When the (011) face of CrH₁₆C₈O₂Br₂ [P-1] (top layer H, then 2 H, C, HC (out of H₂C), HC, half a plane of H, C, H, O, H (out of H₂C) and Br, from the bulk band edges) is calculated with HSE06 hybrid DFT, the E_vac − E_CBM is 0.02 eV. When substitutional aluminum on the magnesium site (AlMg) in AgMgGaSe₃ [Cm] (at the chemical potential limit most favorable to the defect) is calculated with r2SCAN+rVV10 with HSE06 band edges, the formation energy ΔEf with the Fermi level at the center of the bandgap is 0.22 eV. We ran r2SCAN+rVV10 on the (0001) face of InGeTe₃ [P-31m] (top layer 3 Te, then Ge) and found that its outward relaxation of surface Te atoms relative to the slab center is 0.00 Å. When the (11-20) surface of YPt2Sn [P63/mmc] (ending in YPt2Sn over YPt2Sn) is calculated with r2SCAN meta-GGA, the half the trace of the surface stress tensor (tensile positive) is 1.4 N/m. When the (0001) face of BiInS₂ [R-3m] (top layer S, then In) is calculated with r2SCAN+rVV10, the electron work function is 7.09 eV. When a chemically disordered alloy of ZnV₀.₅Cr₁.₅O₄ [Fd-3m] is calculated with r2SCAN+U, the average V–O bond length is 2.02 Å and the average Cr–O bond length is 2.00 Å. We ran HSE06 hybrid DFT on the fluorine self-interstitial (Fᵢ) in KSc₂F₇ [Cmmm] and found that its (+/0) donor level above the valence band is 0.50 eV, its donor ionization energy (+/0) is 7.84 eV, its acceptor ionization energy (0/-) is 2.13 eV and its (0/-) acceptor level below the conduction band is 6.21 eV. When a hafnium–oxygen divacancy (VHf–VO) in hafnon (hafnium silicate) is calculated with HSE06 hybrid DFT (remark: v_Hf–v_O(-4) may not be converged), the net magnetic moment of the defect with charge -4 is 0 μ_B. We ran r2SCAN+rVV10 on KPu₃Br₈ [Pm-3m] and found that its formation energy from the elements is -1.92 eV/atom. We ran HSE06 hybrid DFT on BeGaI₃ [Ama2] and found that its theoretical Eg (monolayer) is 3.69 eV. When substitutional lithium on the magnesium site (LiMg) in BaCaMgAsP [Cmc2₁] is calculated with r2SCAN+rVV10 with HSE06 band edges, the acceptor ionization energy (0/-) is 0.02 eV and the (0/-) acceptor level below the conduction band is 1.29 eV. We ran r2SCAN meta-GGA on the (100) face of Bi₂Pd(SeO₃)₄ [P2₁/c] (top layer O, then BiO, from the bulk band edges) and found that its E_vac − E_CBM is 4.32 eV. We ran DD-RSH-CAM on S on Ge's site in Ge4Se3S [P-1] (site 2i at 0.24 0.87 0.38) and found that its (0/2-) transition level above the valence band is 0.68 eV and its (0/2-) transition level below the conduction band is 0.78 eV. We ran r2SCAN+rVV10 on the (101) face of Hg₃CdS₄ [I-42m] (top layer half a plane of Hg, then S, Hg, S and Cd, from the bulk band edges) and found that its E_vac − E_CBM is 6.05 eV. We ran r2SCAN+rVV10 with HSE06 band edges on an antimony vacancy (VSb) in GaAl₂Sb₃ [Cc] (position 4a, x/a = 0.12, y/b = 0.08, z/c = 0.37) (remark: further charges may be stable) and found that its (+/-) transition level above the valence band is 0.38 eV, its (+/-) transition level below the conduction band is 1.21 eV, its (-/3-) transition level above the valence band is 0.92 eV and its (-/3-) transition level below the conduction band is 0.67 eV. When Ga on Hf's site next to La on Hf's site in HfZrO4 [Pc] (an ordered alloy) is calculated with HSE06 hybrid DFT (remark: the host may rearrange around Ga_Hf–La_Hf(+1); a lower state of Ga_Hf–La_Hf(+1) may be missing; the host may rearrange around Ga_Hf–La_Hf(0)), the (+/0) donor level above the valence band is 0.52 eV and the donor ionization energy (+/0) is 5.06 eV.